DFT results

At the r²SCAN+rVV10 level, Mo(100) on a SrSe(100) substrate (remark: this method failed a lab check: work of separation) shows an interfacial work of separation of 1.37 J/m^2. According to r²SCAN+rVV10, Al(100) on a Gd₃BiO₃(100) substrate (remark: this method failed a lab check: work of separation) has an interfacial work of separation of 1.34 J/m^2. At the r²SCAN+rVV10 level, HfSe₂(0001) on a CaF₂(111) substrate, lattice match 2 shows an interfacial work of separation of 0.218 J/m^2, a minimum interfacial distance of 2.97 angstrom and an interfacial dipole of 0.0694 eV. According to r²SCAN+rVV10, Cmcm YSi(001) on Pmc21 AlGaN2(010) [wurtzite (10-10)] (remark: this method failed a lab check: work of separation) has an interfacial work of separation of 2.48 J/m^2.